First-principles data

A recoiling Ga atom in InGaAs2 (CuAu-ordered zinc blende structure, bonded to 4 As, 144-atom cell at 0 K, kicked along [0.32 -1 -0.62], 23° from pointing at a bonded neighbour, on a line that passes 1.0 Å from the As atom 2.3 Å ahead, one trajectory after a recoil of 24.8 eV) was studied in r2SCAN molecular dynamics, where its minimum Ga–In distance reached in the cell equals 2.09 Å and its minimum In–In distance reached in the cell equals 2.33 Å.